## Cd5SSe2Te2 (space group R3m), -0.5% uniaxial strain along [0001]
PBE+D3 results
theoretical min. direct gap: 0.156 eV